compound & space group & method & result \\
\hline
orthorhombic Rb₂ZrSe₃ & Cmcm & PBE & density 3.85 g/cm³; ΔE vs. competing phases -160 meV per atom; cohesive energy (E_coh) 3.97 eV/atom \\
monoclinic NiTc₂O₈ & C2/c & r²SCAN & density 4.05 g/cm³; ΔE vs. competing phases 13 meV per atom; cohesive energy (E_coh) 5.07 eV/atom \\
urea phase I (CH₄ON₂) & - & PBE & density 1.26 g/cm³; ΔE vs. competing phases -3 meV per atom; cohesive energy (E_coh) 4.35 eV/atom \\
Pb2CuO3 & Ibam & r2SCAN+rVV10 & density 8.19 g/cm³; cohesive energy (E_coh) 4.18 eV/atom \\
cubic ZrCu₄In & F-43m & r²SCAN & density 8.75 g/cm³; ΔE vs. competing phases 27 meV per atom; cohesive energy (E_coh) 4.10 eV/atom; density of states at the Fermi energy 0.53 per eV per atom \\
trigonal Ca₄La₂CTe₅ & P-3m1 & r2SCAN+rVV10 & density 5.03 g/cm³; ΔE vs. competing phases 69 meV per atom; cohesive energy (E_coh) 4.71 eV/atom \\
cubic Sr₂NiTaO₆ & Fm-3m & r2SCAN+U & density 7.00 g/cm³; density of states at the Fermi energy 0.124 per eV per atom \\
monoclinic AgGaSi₂P₄ & Pm & HSEsol & density 3.86 g/cm³; ΔE vs. competing phases 75 meV per atom \\